First-principles data

An F atom (bonded to 3 Ru of the surface) of reacted SF4 (split into F3S (on Ru) and F (on Ru)) on Ru(0001)-(2×2) with 0.25 ML of O in hcp sites (at a coverage of 0.99/nm²) was studied in PBEsol ΔSCF on r2SCAN+rVV10 geometries (remark: not checked against measurements; other products may be lower), where its F 1s core-electron binding energy (CEBE) shift, with the work function of the surface without adsorbate added, vs. the mean CEBE of the inequivalent F atoms attached to S in an isolated SF₄ molecule equals -5.42 eV.

Within a collision-limit estimate on ωB97M(2)//PBE0-D3(BJ), the gas-phase reaction AsCl2(OH) → AsCl2 + OH (remark: not checked against measurements) is found to have a maximum possible log10 k∞ at 200 °C, k∞ in s⁻¹ of -21.9, a maximum possible log10 k∞ at 300 °C, k∞ in s⁻¹ of -15.0 and a maximum possible log10 k∞ at 400 °C, k∞ in s⁻¹ of -10.1.

A surface O atom (bonded to 3 Mo, and to Sn of the adsorbate; 0.1 Å above the adsorbate-free surface's top heavy atom; one of 2 alike) beside intact adsorbed Sn(NMe2)4 on Mo(110), with half a layer of O in threefold hollows (2×1) (coverage 0.89 per nm²) was studied in PBEsol ΔSCF on r2SCAN+rVV10 geometries (remark: its lab check passed, but had no case like this), where its O 1s core-electron binding energy (CEBE) from EF on a scale anchored to one measured line equals 530.77 eV.

the symmetric tilt grain boundary (203)[010] of C11b-type WSi₂ was studied in PBEsol + Landauer transport (remark: the same calculation in r2SCAN missed its lab check on pure metals' clean boundaries; a lower structure may exist; sensitive to the cell, as the crystal has few channels), where its AR equals 10.9 fΩ m², its average electron reflection coefficient equals 64.0 % and its Landauer conductance per unit area equals 0.05876 ×10¹⁵ S/m².

dissociative ionization of gaseous NbS by electron impact to form Nb⁺ + S + 2 e⁻ was studied in ωB97M-V//ωB97X-D3(BJ) (remark: not checked against measurements; unsure, as CCSD(T) disagrees; an atom's spin-orbit lowering may be too small), where its thermodynamic threshold (T = 0 K) equals 11.76 eV.

Si-terminated Mo₃Si(110) with an adlayer of P atoms (in-plane cell area 1.35 nm²) was studied in rev-vdW-DF2 (remark: not checked against measurements; at best metastable in rev-vdW-DF2), where its E_form per adsorbate (mean, 17.7 nm⁻², reference states PH₃(g), H₂(g)) equals -0.37 eV and its E_form per adsorbate (mean, 18.5 nm⁻², reference states PH₃(g), H₂(g)) equals -0.31 eV.

Within DD-RSH-CAM, interstitial W in ScAl7N8 in Cm (an ordered alloy) (remark: a lower state may be missing; spin-orbit coupling matters here, and is left out; less sure for a partly filled d or f shell; this method missed its lab check) is found to have a (+5/+4) charge transition level above the VBM of 1.34 eV, a (+5/+4) charge transition level below the CBM of 4.68 eV, a (+4/+3) charge transition level above the VBM of 1.87 eV, a (+4/+3) charge transition level below the CBM of 4.14 eV, a (+3/+2) charge transition level above the VBM of 2.86 eV and a (+3/+2) charge transition level below the CBM of 3.15 eV.

Within LC-ωPBE-D3(BJ)/SMD//B3LYP-D4, the aqueous cleavage of the Si-H bond of Si-H at a corner of a ten-atom cage cut from silicon and capped with H, as on a (111) face (a cluster model of silicon) by HF (microsolvated by 3 additional H2O, c(etchant) = 1 mol/L, direct path without an adduct) (remark: this method missed its lab check) is found to have a reactant-complex free energy at 25 °C, referenced to the free reactants of 26.2 kJ/mol, a Gibbs energy of activation Δ‡G from separated reactants (silicon–fluorine bond formation, silicon–hydrogen bond cleavage and 3 hydrogen transfers, T = 25 °C) of 136.5 kJ/mol and a Gibbs free energy of the product complex relative to the separated reactants at 25 °C of -16.1 kJ/mol.

Within r2SCAN, Si in Fd3̄m, cubic (compressed along the [100] axis, cell otherwise free to relax) is found to have a strain energy at 0.8% compressive strain of 0.5 meV atom⁻¹, a strain energy at 2% compressive strain of 3.4 meV atom⁻¹, a strain energy at 4% compressive strain of 13.3 meV atom⁻¹, a strain energy at 6% compressive strain of 29.6 meV atom⁻¹, a strain energy at 8% compressive strain of 51.5 meV atom⁻¹ and a strain energy at 10% compressive strain of 78.3 meV atom⁻¹.

The reaction N-H* + MoCl5 → N-MoCl4* + HCl at a full inhibitor layer of methanesulfonic acid (bound by MeSO3H + NH2* → CH3SO3* + NH3; 3.4 per nm²) on a-Si₃N₄ surface bearing 4.3 NH₂ groups and 4.3 NH groups per nm² (A = 1.16 nm² per cell) was studied in r2SCAN+rVV10 (remark: not checked against measurements; an unconfirmed saddle; its edge-sharing tetrahedra may be unusually reactive; one patch of a glass that a learned potential made; the slab has a lower form), where its apparent activation energy relative to the separated reactants equals 1.25 eV, its activation barrier from the adsorbed state equals 2.06 eV and its shift of the transition-state energy by the inhibitor, inhibited less uninhibited surface, each at its best site equals 2.24 eV.

Within HSE06, Vac_O-As_Si in quartz (SiO₂) in P3₂21, trigonal (μ_tot(q = +2) = 1 μB, μ_tot(q = +1) = 0 μB, q = +2 in a metastable atomic configuration) is found to have a (+2/+1) charge transition level above the VBM of 0.43 eV and a (+2/+1) charge transition level below the CBM of 7.39 eV.

The point defect Arᵢ in B-Ta₂O₅ was studied in r2SCAN (remark: a lower state may be missing; the spin is unsure; the guest may have taken a host atom's site), where its no. of unpaired electrons for defect charge +3 equals 1 and its Ar site-projected magnetic moment inside the PAW augmentation sphere, defect charge +3 equals 0.00 μ_B.